Task: estimate the r2SCAN result for monoclinic Cu5Ga (space group C2/m, no. 12).
Answer: unscreened plasma energy of free electrons 8.63 eV, least unscreened plasma energy over polarisations 8.44 eV, lowest plasmon 11.91 eV, plasmonic quality −ε1/ε2 at 633 nm 3.3, sunlight absorbed by an opaque piece 19 % and daylight through a 10 nm film 49 %

Task: estimate the r2SCAN result for Hf3NbN (space group Pm-3m).
Answer: absorption of a small sphere in water (400 to 700 nm) 15 μm²/μm³ and absorption of a small sphere in water (700 to 1350 nm) 4.6 μm²/μm³